Crystal & Symmetry & System & Method & Remark & Result \\
\hline
clean β-Si$_{3}$N$_{4}$(0001) surface & - & surface N atom (bonded to H and 2 Si; 0.3 Å below the adsorbate-free surface's top heavy atom) beside reacted SiMe2(NMe2)2 (split into C6H17N2Si (on N and Si) and H (on N)), coverage = 0.67/nm2 & r2SCAN+rVV10 & the surface is metastable, as it has a lower form; other products may be lower & bonded N–H distance 1.01 Å; shortest N–Si bond length 1.68 Å; longest N–Si bond length 1.73 Å \\
α-tin(II) oxide & P4/nmm, no. 129 & N$_{\mathrm{O}}$-H$_{\mathrm{i}}$ associate, net charge 0, C1 with pseudo-Cs symmetry & PBEsol at r2SCAN's lattice & - & N–H bond length at the defect 1.038 Å \\
hydroxylated monoclinic ZrO2(-111), with 4.5 bridging OH per nm² & - & N atom (in C10H31N5Ta; bonded to H, 2 C and Ta; donating an H bond to O) of reacted Ta(NMe2)5 (turned into C10H31N5Ta (with H from the slab, on O)), coverage 0.75 per nm² & r2SCAN+rVV10 & other products may be lower & bonded N–H distance 1.04 Å; shortest N–C bond length 1.47 Å; longest N–C bond length 1.48 Å; bonded N–Ta distance 2.36 Å; H-to-acceptor separation in the H bond donated to oxygen 1.74 Å; height relative to the topmost heavy atom of the surface before adsorption 2.3 Å \\
clean InP(110) & - & N atom (in H3N2; bonded to H and N, and to In of the surface) of the adsorbed product of the step N2H4 → NHNH2* + H* (N2H4 dissociates at a bond to H), coverage = 0.68/nm2 & r2SCAN+rVV10 & the product may have lower forms & bonded N–H distance 1.02 Å; length of the N–N bond 1.46 Å; N(adsorbate)-In(surface) bond distance 2.15 Å; height relative to the topmost heavy atom of the surface before adsorption 1.2 Å \\
bare Rh(111) & - & N atom (bonded to 2 H and C, and to Rh of the surface) of intact adsorbed tBuNH2, coverage 1.01 per nm² & r2SCAN+rVV10 & - & bonded N–H distance 1.02 Å; bonded N–C distance 1.50 Å; N(adsorbate)-Rh(surface) bond distance 2.14 Å; height relative to the topmost heavy atom of the surface before adsorption 2.3 Å \\